Simulation summary

crystal  symmetry  experimental value  functional  result
ordered ZnTe₀.₅Se₀.₅  R3m  ZnTe0.5Se0.5 (alloy, F-43m): band gap 2.12 eV, band gap 2.3 eV  HSE  theoretical smallest valence-to-conduction band separation at the same k-point 1.51 eV; theoretical band gap in the presence of spin-orbit coupling 1.22 eV
LiCrGeO4  Imma  -  HSE  volume 9.8 Å^3/atom